1. single Au atom adsorbed on the Ru(0001) surface at a biaxial tensile strain of 3%: transition-state theory on r²SCAN+rVV10 (remark: not checked against measurements; only a scale, as the barrier is under 3 kT) adatom hop rate per path along the easy diffusion direction at 250 °C 7.3e+10 s⁻¹, adatom hop rate per path along the easy diffusion direction at 400 °C 1.3e+11 s⁻¹
2. single Fe atom adsorbed on monolayer MoSe2: transition-state theory on HSE06//r²SCAN+rVV10 with r²SCAN+rVV10's prefactor (remark: the same calculation in r2SCAN+rVV10 missed its lab check on barriers; assumes that the spin changes freely along the path) adatom hop rate per path along the easy diffusion direction at 25 °C 3.5e+11 s⁻¹, adatom hop rate per path along the easy diffusion direction at 100 °C 7.6e+11 s⁻¹
3. chromium adatom on tungsten (110): transition-state theory on RPBE with r²SCAN+rVV10's prefactor (remark: the same calculation in r2SCAN+rVV10 missed its lab check on barriers; functionals disagree on its spin) adatom hop rate per path along the easy diffusion direction at 25 °C 150000 s⁻¹, adatom hop rate per path along the easy diffusion direction at 100 °C 4.3e+06 s⁻¹, adatom hop rate per path along the easy diffusion direction at 250 °C 2e+08 s⁻¹, adatom hop rate per path along the easy diffusion direction at 400 °C 1.7e+09 s⁻¹
4. adsorbed Ta monomer on compressively strained Ti(0001) (3%, biaxial): transition-state theory on r²SCAN+rVV10 with PBEsol's prefactor (remark: not checked against measurements; the clean slab's structure differs between functionals; only a scale, as the barrier is under 3 kT) adatom hop rate per path along the easy diffusion direction at 25 °C 8.4e+11 s⁻¹, adatom hop rate per path along the easy diffusion direction at 100 °C 8.7e+11 s⁻¹, adatom hop rate per path along the easy diffusion direction at 250 °C 9e+11 s⁻¹, adatom hop rate per path along the easy diffusion direction at 400 °C 9.2e+11 s⁻¹
5. adsorbed Ta monomer on compressively strained Al(111) (3%, biaxial): transition-state theory on RPBE with r²SCAN+rVV10's prefactor (remark: not checked against measurements; the adatom is metastable, as it's lower once it enters or rearranges the surface) adatom hop rate per path along the easy diffusion direction at 25 °C 580 s⁻¹, adatom hop rate per path along the easy diffusion direction at 100 °C 53000 s⁻¹, adatom hop rate per path along the easy diffusion direction at 250 °C 9e+06 s⁻¹, adatom hop rate per path along the easy diffusion direction at 400 °C 1.6e+08 s⁻¹
6. a single Y adatom on Mo(110): transition-state theory on RPBE with r²SCAN+rVV10's prefactor (remark: the same calculation in r2SCAN+rVV10 missed its lab check on barriers) adatom hop rate per path along the easy diffusion direction at 25 °C 1e+09 s⁻¹, adatom hop rate per path along the easy diffusion direction at 100 °C 4.4e+09 s⁻¹, adatom hop rate per path along the easy diffusion direction at 250 °C 2.3e+10 s⁻¹, adatom hop rate per path along the easy diffusion direction at 400 °C 5.8e+10 s⁻¹
7. adsorbed Au monomer on compressively strained Cu(100) (3%, biaxial): transition-state theory on PBEsol with r²SCAN+rVV10's prefactor (remark: not checked against measurements) adatom hop rate per path along the easy diffusion direction at 25 °C 860 s⁻¹, adatom hop rate per path along the easy diffusion direction at 100 °C 65000 s⁻¹, adatom hop rate per path along the easy diffusion direction at 250 °C 9e+06 s⁻¹, adatom hop rate per path along the easy diffusion direction at 400 °C 1.4e+08 s⁻¹
8. phosphorus adatom on gold (100): transition-state theory on RPBE with r²SCAN+rVV10's prefactor (remark: the same calculation in r2SCAN+rVV10 missed its lab check on barriers) adatom hop rate per path along the easy diffusion direction at 25 °C 0.0052 s⁻¹, adatom hop rate per path along the easy diffusion direction at 100 °C 5.0 s⁻¹, adatom hop rate per path along the easy diffusion direction at 250 °C 13000 s⁻¹, adatom hop rate per path along the easy diffusion direction at 400 °C 970000 s⁻¹